transition-state theory on rev-vdW-DF2//r²SCAN+rVV10 predicts that tetrakis(dimethylamido)hafnium adsorbed on a full inhibitor layer of (dimethylamino)dimethyl(octyl)silane (bound by SiMe2(nOct)(NMe2) → SiC11H26N* + CH3*; 1.3 per nm²) on W (110), bare (1.48 nm² supercell) (remark: not checked against measurements; its electronic state is in doubt; with estimated vibrations) has a log10 of the first-order rate constant for molecular desorption in s⁻¹ at 150 °C of 12.2.
transition-state theory on r²SCAN+rVV10 predicts that the reaction [C4H7O2]* + HfCl4 → Cl* + [C4H7O2]HfCl3* at a full inhibitor layer of butanoic acid (bound by nPrCOOH + OH* → C4H7O2* + H2O; 5.0 per nm²) on a-HfO2 with a surface OH coverage of 6.7 per nm² (1.19 nm² supercell, gas pressure 10 Pa) (remark: not checked against measurements; a higher saddle may lie on the way; an unconfirmed saddle; in the adsorbed product the ligand only bridges to the surface; one patch of a glass that a learned potential made; the product can fall back, so it assumes a further step that takes 1 s; with estimated vibrations) has a log10(r_net / s⁻¹) per site at 150 °C, competing reactions neglected of -12.1, a log10(r_net / s⁻¹) per site at 250 °C, competing reactions neglected of -12.4 and a log10(r_net / s⁻¹) per site at 350 °C, competing reactions neglected of -12.5.
transition-state theory on ωB97M-V//r²SCAN+rVV10 gives the reaction O-H* + TiBr4 → O-TiBr3* + HBr at a full inhibitor layer of (dimethylamino)trimethylsilane (bound by SiMe3(NMe2) + H* → SiC3H9* + C2H7N; 2.8 per nm²) on a-SiO2 with a surface OH coverage of 4.1 per nm² (1.45 nm² supercell, gas pressure 10 Pa) (remark: not checked against measurements; one patch of a glass that a learned potential made; the slab has a lower form; with estimated vibrations) a log k (base 10, k in s⁻¹) for the surface reaction from the adsorbed state at 400 °C of -2.1.
transition-state theory on r²SCAN+rVV10 predicts that the reaction Ru(C5H5)* + H2 → RuH* + CpH on a-Al2O3 (7.2 OH nm⁻²) holding the O-Ru(C5H5)* left by the reaction of bis(cyclopentadienyl)ruthenium with O-H*, which releases cyclopentadiene (1.11 nm² supercell, gas pressure 10 Pa) (remark: not checked against measurements; a bond of the adsorbed molecule is much longer than in the gas; a lower path may exist; one patch of a glass that a learned potential made; the slab has a lower form; with estimated vibrations) has a log10 of the pre-exponential factor for the reaction from the adsorbed state in s⁻¹ at 250 °C of 13.2 and a log k (base 10, k in s⁻¹) for the surface reaction from the adsorbed state at 250 °C of 0.6.
transition-state theory on ωB97M-V//r²SCAN+rVV10 gives the reaction N-H* + Y(MeCp)3 → N-Y(MeCp)2* + MeCpH (Y(MeCp)3 = tris(methylcyclopentadienyl)yttrium) on amorphous Si3N4 surface with 4.3 NH2 nm⁻² and 4.3 NH nm⁻² (1.16 nm² supercell, gas pressure 10 Pa) (remark: r2SCAN+rVV10 missed its lab check on sticking probabilities; its edge-sharing tetrahedra may be unusually reactive; one patch of a glass that a learned potential made; the reference surface relaxed to a lower form; the slab has a lower form) a log10(r_net / s⁻¹) per site at 150 °C, competing reactions neglected of -2.6, a log10(r_net / s⁻¹) per site at 250 °C, competing reactions neglected of -0.3, a log10(r_net / s⁻¹) per site at 350 °C, competing reactions neglected of -0.6 and a log10(r_net / s⁻¹) per site at 450 °C, competing reactions neglected of -0.8.
transition-state theory on r²SCAN+rVV10 predicts that the reaction MoCl5 → MoCl5* (between the inhibitors) at a full inhibitor layer of butanal (bound by butanal → C4H7O* + ½ H2; 6.1 per nm²), less one molecule per cell, on Co (0001), bare (1.47 nm² supercell, gas pressure 10 Pa) (remark: not checked against measurements; from a constrained structure, not a true saddle; the inhibitors move aside, over an unknown barrier; the reference layer relaxed to a lower form; the top may be a constrained point on the way into the layer; with estimated vibrations) has a decadic logarithm of the reverse reaction rate constant, k in s⁻¹, at 400 °C of 4.2.
RPBE//r²SCAN+rVV10 gives tetrakis(ethylmethylamido)hafnium adsorbed on Ru(0001), with a full layer of H in fcc hollows (1.01 nm² cell) (remark: not checked against measurements; crowded by its periodic images) a molecular adsorption energy (negative if bound) of 0.90 eV.
r²SCAN+rVV10 gives H2 adsorbed on a full inhibitor layer of methanethiol (bound by MeSH → CH3S* + ½ H2; 6.2 per nm²) on pristine TiN(100) (1.78 nm² supercell) a shift in the slab cell's dipole moment caused by adsorption (positive end towards vacuum counted as positive) of 0.02 e Å, a ΔΦ_ads of -0.03 eV, a ZPVE contribution to the adsorption energy of 0.15 eV and an entropy of adsorption in the harmonic approximation at 250 °C and 1 bar of -117 J/(mol K).
optB88-vdW//r²SCAN+rVV10 gives the reaction [C4H9S]* + Hf(NMe2)4 → NMe2* + [C4H9S]Hf(NMe2)3 (Hf(NMe2)4 = tetrakis(dimethylamido)hafnium) at a full inhibitor layer of butanethiol (bound by BuSH → C4H9S* + ½ H2; 5.9 per nm²), less one molecule per cell, on Cu (100), bare (1.01 nm² supercell) (remark: not checked against measurements; a surface atom is drawn up, over an unknown barrier; an inhibitor lifts off the surface, over an unknown barrier; from a constrained structure, not a true saddle; the reference layer relaxed to a lower form) a ΔE_TS (vs. separated reactants) of 1.36 eV and an activation barrier from the adsorbed state of 2.30 eV.
r²SCAN+rVV10 predicts that bis(ethylcyclopentadienyl)ruthenium adsorbed on a full inhibitor layer of aniline (bound by aniline → C6H6N* + ½ H2; 3.9 per nm²) on Mo(110) with a (2×1) overlayer of 0.5 ML O in threefold hollow sites (1.82 nm² supercell) has a shortest distance from the molecule's Ru to an inhibitor's H of 3.13 Å, a height of the precursor's Ru relative to the undisturbed layer's topmost non-H atom of 2.6 Å and a net molecular charge in the adsorbed state (Bader partitioning) of 0.00 e.
rev-vdW-DF2//r²SCAN+rVV10 gives the reaction Ru(EtCp)2 → C14H17Ru* + H* (by C-H scission, and then H2O leaves to the gas; Ru(EtCp)2 = bis(ethylcyclopentadienyl)ruthenium) at a full inhibitor layer of butanethiol (bound by BuSH + OH* → C4H9S* + H2O; 4.1 per nm²), less one molecule per cell, on native oxide of molybdenum, modeled as amorphous MoO3 with 4.1 OH per nm² (1.46 nm² supercell) (remark: not checked against measurements; one patch of a glass that a learned potential made) a ΔE_TS (vs. separated reactants) of 1.06 eV, an activation barrier from the adsorbed state of 1.95 eV, a transition-state energy difference between the inhibited and uninhibited surfaces (inhibited − uninhibited, each at its best site) of 0.80 eV, a ΔE, separated reactants → adsorbed products of 0.13 eV and a reaction energy including product desorption, relative to the separated reactants of 1.61 eV.
optB88-vdW//r²SCAN+rVV10 predicts that the reaction MoO2Br2 → MoO2Br* + Br* on pristine cubic TaN(100), distorted (1.54 nm² supercell) (remark: r2SCAN+rVV10 missed its lab check on barriers; a structure isn't fully relaxed; its electronic state is in doubt; other bonds change too; the ideal slab's distortion is peculiar to this cell) has an activation barrier from the adsorbed state of 0.38 eV and a ΔE_TS (vs. separated reactants) of -5.59 eV.